WC gives a neutral phosphorus antisite on the palladium site (10-fold site) in Y2Pd6P3 (P31m) (33-atom supercell, referenced to the pure elements) (remark: doubtful: it includes the strain energy of another functional's geometry) an E_f of 0.44 eV.

r²SCAN+rVV10 gives a neutral Ni vacancy in CaIrNi (C2/m) (36-atom cell, from the pure elements) (remark: doubtful: it includes the strain energy of another functional's geometry) an E_f of 1.45 eV.

rev-vdW-DF2 gives a neutral molybdenum vacancy (next to 2 S and 4 Se) in Mo3ReS6Se2 (Pmm2) (24-atom supercell, referenced to the pure elements) an E_f of 5.23 eV.

r2SCAN predicts that a neutral In-on-La antisite in La2Pt3InGa4 (P-4m2) (30-atom cell, from the pure elements) has an E_f of 3.58 eV.